crystal & symmetry & system & functional & result \\
\hline
Sn$_{7}$S$_{6}$Se & R$\bar{3}$ & +1.5% biaxial strain parallel to (11$\bar{2}$0) & PET-MAD-S 1.6 (machine-learned potential) & strain energy per atom 1.863 meV/atom; mean in-plane stress (negative in compression) 0.706 GPa \\
La$_{2}$AlSi & Amm2 & -4.5% biaxial strain in (010), no Poisson relaxation & PET-OMat-S (machine-learned potential) & strain energy per atom 46.33 meV/atom; mean in-plane stress (negative in compression) -6.592 GPa \\
AgCu$_{3}$ & C2/m & +2.4% biaxial strain parallel to (001) & PET-MAD-S 1.6 (machine-learned potential) & strain energy per atom 5.623 meV/atom; mean in-plane stress (negative in compression) 2.611 GPa \\
YSc6InN8 & C2/m & +2% biaxial strain in the (001) plane & SevenNet-0 (machine-learned potential) & strain energy per atom 10.33 meV/atom; mean in-plane stress (negative in compression) 6.693 GPa \\
Co$_{4}$Ni$_{5}$Pt & Amm2 & +1.8% shear deformation between [100] and [001] & CHGNet 0.3.0 (machine-learned potential) & strain energy per atom 0.868 meV/atom; shear component of the stress tensor 1.392 GPa \\
Zr$_{2}$CoSi$_{2}$ & C2/m & [001] axis strained uniaxially by -1.5% & SevenNet-0 (machine-learned potential) & strain energy per atom 1.633 meV/atom; applied uniaxial stress (σ > 0 for tension) -2.191 GPa \\
wolframite-type MgWO$_{4}$ & - & [100] axis strained uniaxially by +0.75% & GGA-PBEsol & strain energy per atom 0.242 meV/atom; applied uniaxial stress (σ > 0 for tension) 1.161 GPa \\
MnTiVO$_{4}$ & Cm & -0.8% biaxial strain parallel to (010) & MACE-MPA-0 (machine-learned potential) & strain energy per atom 1.083 meV/atom; mean in-plane stress (negative in compression) -1.933 GPa \\